Task: estimate the r2SCAN result for CaLa3Ir (C2).
Answer: computed band gap with spin-orbit coupling 0.00 eV

Task: estimate the r2SCAN result for Ba2Cu2CoO2S2 (I4/mmm).
Answer: shear modulus 42.8 GPa, Young's modulus 110 GPa, Poisson ratio 0.28, density 5.95 g/cm³, hydrostatic bulk modulus 83.3 GPa and universal anisotropy index 0.21

Q: What does r2SCAN give for hexagonal InPd₅Sc₃ (P6₃/mcm, #193)?
A: The states at the Fermi level per eV per atom of its element (Sc 3d) is 0.61, the states at the Fermi level per eV per atom of its element (Pd 4d) is 0.13, the states at the Fermi level per eV per atom of its element (In 5s) is 0.061 and the states at the Fermi level per eV per atom of its element (In 5p) is 0.39.

Task: estimate the r2SCAN result for tetragonal ZnIr₆Fe₂ (P4₂/mnm, #136).
Answer: net moment 0.70 μB per atom